TaVC2 [P-6m2], +2% uniaxial strain along [0001]
functional: PBE
volume: 10.2 Å³/atom